First-principles data

[DFT-r2SCAN] an extra Cl atom in amorphous Ti42Si8N50, in one cell, at the most stable site, with nearby atoms Si 2.16, Ti 2.55, Ti 3.09 Å away (remark: a most stable site has a host atom moved to another place, and a lower one may have been missed; a learned potential made the glass): wavenumber of the lowest of three localised chlorine modes in a rigid host = 180 cm⁻¹, Cl local vibrational mode (LVM) frequency (middle of three, fixed host) = 216 cm⁻¹, vibrational frequency ν_max of Cl (highest of 3 modes, fixed host) = 325 cm⁻¹